Calculated properties

Within r²SCAN, Ca2Rh2CuSi3 (space group Amm2) is found to have a plasma energy ħω_p of 3.09 eV, a r.m.s. Fermi speed of 4.44 ×10⁵ m/s, a ρλ of 24.3 ×10⁻¹⁶ Ω m², a lowest plasma frequency ω_p of 3.06 eV, a largest principal plasma frequency of 3.14 eV and a ρ_0λ along the best axis of 24.2 ×10⁻¹⁶ Ω m². Sc4GaGeN2 (space group P-6m2, no. 187) was studied in r²SCAN, where its plasma energy ħω_p equals 3.92 eV, its r.m.s. Fermi speed equals 4.65 ×10⁵ m/s, its ρλ equals 15.7 ×10⁻¹⁶ Ω m², its lowest plasma frequency ω_p equals 1.32 eV, its largest principal plasma frequency equals 4.71 eV and its ρ_0λ along the best axis equals 11.1 ×10⁻¹⁶ Ω m². Within r2SCAN+U, AgMn7O12 (space group Im-3, no. 204) is found to have a plasma energy ħω_p of 2.60 eV, a r.m.s. Fermi speed of 3.63 ×10⁵ m/s, a ρλ of 27.6 ×10⁻¹⁶ Ω m² and a current spin polarisation P of 100 %. Within r2SCAN+U+rVV10, Mn2H2I7 (space group P1, no. 1) is found to have a plasma energy ħω_p of 0.50 eV, a r.m.s. Fermi speed of 1.44 ×10⁵ m/s, a ρλ of 309 ×10⁻¹⁶ Ω m², a lowest plasma frequency ω_p of 0.18 eV, a largest principal plasma frequency of 0.62 eV and a ρ_0λ along the best axis of 201 ×10⁻¹⁶ Ω m². Within r2SCAN+rVV10, La6As3TeS2 (space group C2/m) is found to have a plasma energy ħω_p of 3.68 eV, a r.m.s. Fermi speed of 6.25 ×10⁵ m/s, a ρλ of 23.8 ×10⁻¹⁶ Ω m², a lowest plasma frequency ω_p of 3.48 eV, a largest principal plasma frequency of 4.01 eV and a ρ_0λ along the best axis of 21.1 ×10⁻¹⁶ Ω m². RhPtCu (space group P3m1, no. 156) was studied in r²SCAN, where its plasma energy ħω_p equals 6.07 eV, its r.m.s. Fermi speed equals 4.53 ×10⁵ m/s, its ρλ equals 7.18 ×10⁻¹⁶ Ω m², its lowest plasma frequency ω_p equals 3.35 eV, its largest principal plasma frequency equals 7.05 eV and its ρ_0λ along the best axis equals 5.44 ×10⁻¹⁶ Ω m². Hf3C2N (space group Immm, no. 71) was studied in r²SCAN, where its plasma energy ħω_p equals 5.77 eV, its r.m.s. Fermi speed equals 9.43 ×10⁵ m/s, its ρλ equals 14.1 ×10⁻¹⁶ Ω m², its lowest plasma frequency ω_p equals 5.57 eV, its largest principal plasma frequency equals 6.11 eV and its ρ_0λ along the best axis equals 13.0 ×10⁻¹⁶ Ω m². Within r²SCAN, Ti3Ni2Si3 (space group Cmcm, no. 63) is found to have a plasma energy ħω_p of 2.86 eV, a r.m.s. Fermi speed of 2.83 ×10⁵ m/s, a ρλ of 17.9 ×10⁻¹⁶ Ω m², a lowest plasma frequency ω_p of 2.46 eV, a largest principal plasma frequency of 3.21 eV and a ρ_0λ along the best axis of 14.4 ×10⁻¹⁶ Ω m².